DFT results

formula	symmetry	case	theory	remark	result
OH-terminated α-cristobalite SiO2(101) bearing 4.9 single Si–OH groups per square nanometer	-	surface O atom (bonded to Si, and to Mg of the adsorbate; accepting an H bond from O; 0.4 Å below the adsorbate-free surface's top heavy atom) beside the adsorbed product of the step O-H* + MgCp2 → O-Mg(C5H5)* + CpH, adsorbed at a surface density of 0.61 × 10¹⁴ per cm²	r²SCAN+rVV10	the product may have lower forms	bond length d(O-Si) 1.59 angstrom; interatomic distance of the O-Mg bond (substrate to adsorbate) 1.90 angstrom; H-bond distance as acceptor, measured to the H on the donor O 2.14 angstrom
monoclinic IGZO	P2/m, monoclinic	point defect F_i, cation-ordered structure, total magnetic moment 1 μB for q = 0 and 0 μB for q = -1	HISS	one vibration describes it poorly; from an extrapolated curve; such values missed their lab check	Huang-Rhys parameter for charge state 0, from the relaxed geometry of charge state -1 61
gallium(III) nitride	-	Al_Ga-Va_Ga complex, charge -3, atom: Al with 4 N at 1.79 to 1.93 Å, part of the defect	PBEsol ΔSCF on r²SCAN geometries	such values missed their lab check, which had only other elements	Al 2p binding energy minus that of aluminum substituting for gallium in charge state 0 -1.49 eV
zinc(II) oxide	-	Mg_Zn-Va_Zn complex, charge +1, spin 3/2, about Cs symmetry, nucleus: Mg with 4 O at 1.92 to 1.98 Å, part of the defect, 4.74 Å from the atom with the most spin	DD-PBE0 on HSE06 geometries	-	²⁵Mg quadrupolar coupling constant CQ -4.37 MHz; integrated spin magnetization in the atom's Voronoi volume -0.002 electrons
a free-standing (100) film of 6 cation layers cut from β (C2/m) Ga2O3	-	indexed on a 12.2 × 3.0 × 5.8 Å cell, 2×1 cell, with 4 H2O taken up on each face per 35 Å² cell	r²SCAN+rVV10	not checked against measurements	effective CN in cation plane 1, numbered from the surface inward and averaged over both faces 4.7; effective CN in cation plane 2, numbered from the surface inward and averaged over both faces 4.9; effective CN in cation plane 3, numbered from the surface inward and averaged over both faces 4.9
clean Al(100) surface after uptake of 6.3 O atoms/nm²	-	reaction 1/2 O2(g) → O(surface), surface unit cell of 1.27 nm²	RPBE//r²SCAN+rVV10	r2SCAN+rVV10 missed its lab check; a rebuilt layer, which a real surface needn't reach	average reaction energy from zero to this coverage -4.17 eV; mean differential reaction energy over the coverage step from 3.1 per nm² to this coverage -4.30 eV
gaseous CuH(dmap)⁺	-	singlet, rearranged, cation of: (1-dimethylamino-2-propoxo)hydridocopper	ωB97X-D3(BJ)	-	vibrational zero-point energy 5.064 eV
Zr–O bond-breaking reaction of Zr(OH)3-OZr(OH)3 (ZrO2 cluster model) in water with NH2OH as the O-nucleophile	-	microsolvated by 3 additional H2O, c(etchant) = 1 mol/L, direct path without an adduct	LC-ωPBE-D3(BJ)/SMD//B3LYP-D4	this method missed its lab check; the change with temperature is unreliable; the metal has fewer neighbors than in many solids, so may react far more easily than its film; the metal may hold too few waters; ωB97M-V's barriers on metals are below measured ones; forms with a further bridge, which can be much lower, were left out	log10 of the Eyring rate constant per bond (s⁻¹) at 80 °C and 1 M etchant 5.4
pristine C54-TiSi2(001)	-	reaction MoO2Cl2 → MoOCl2* + O* at a full inhibitor layer of pyridine (bound by pyridine → C5H4N* + H*; 3.8 per nm²), supercell area 1.57 nm², p_gas = 10 Pa	transition-state theory on r²SCAN+rVV10	not checked against measurements; a lower path may exist; from a constrained structure, not a true saddle; the rate leaves out the wait in a deeper state, so may be far too fast; the slab has a lower form; the top may be a constrained point on the way into the layer; with estimated vibrations	log kb (base 10, backward reaction, s⁻¹) at 400 °C 4.5
gas-phase ion-pair formation e⁻ + MoCp(CO)2(NO) → MoCp(CO)(NO)⁻ + CO⁺ + e⁻	-	-	PBE0-D3(BJ)//ωB97X-D3(BJ)	not checked against measurements	thermochemical threshold at 0 K 14.76 eV
Co-rich antiphase boundary on (1 1 1) with displacement vector 1/2[1 0 0] in fluorite CoSi2	-	-	r²SCAN	-	excess volume per area (against the perfect crystal with as many atoms) -0.42 Å; d_min(Si-Si) 2.61 angstrom; closest Si-Co approach 2.21 angstrom; d_min(Co-Co) 2.60 angstrom
anatase TiO2 with 1 Ti replaced by Hf in a supercell of 8 formula units	-	biaxially strained (001) film, ε = +2%, space group P2	r²SCAN+rVV10	not checked against measurements	elastic strain energy relative to the stress-free state 25.6 meV per formula unit; average in-plane stress (tensile positive) 5.6 GPa
clean monoclinic WO3(001)	-	ordered monolayer of the sulfonic acid C10H5F17O3S (R-SO3H → RSO3* + H*, R = 1H,1H,2H,2H-perfluorodecyl, H* on a surface anion), molecular coverage 3.69 nm⁻², 2 per periodic cell	optB88-vdW on rev-vdW-DF2 geometries	not checked against measurements; protons moved, so the layer isn't quite the equation's product	ΔE_rxn per molecule (vs uncoated surface + gas, negative if favourable) -2.71 eV
amorphous SiOCN containing 11 atomic percent hydrogen (modeled as Si40O40N18C10H14)	-	one HF molecule, at one cell's bottleneck, in a ring of 12 Si, 1 C, 5 N and 6 O atoms, centred 2.33 Å from the nearest atom of the undisturbed glass, closest contact H to H 1.78 Å	transition-state theory on r²SCAN+rVV10	not checked against measurements; the glass is a bond-switching model; may hold only below about 10^0 Pa; for the intact gas, which may also react with the glass; one of the path's saddles is unconfirmed, so the barrier may be too low; uncertain by an order of magnitude or more; a real film may be far more permeable	decadic logarithm of the gas permeability coefficient in mol·m⁻¹·s⁻¹·Pa⁻¹ for that cell at infinite dilution and 25 °C -10.6
gaseous Ti(iPr)(OMe)3⁺	-	doublet, cation of: isopropyltrimethoxotitanium	ωB97X-D3(BJ)	-	vibrational zero-point energy 5.923 eV
lutetium and tantalum co-doped ZrO2, monoclinic P21/c polymorph, 12.5% and 12.5% of cation sites respectively	-	fully relaxed, single Zr24Lu4Ta4O64 SQS	r²SCAN	not checked against measurements	energy above the polar orthorhombic phase (Pca2_1) -39.8 meV per formula unit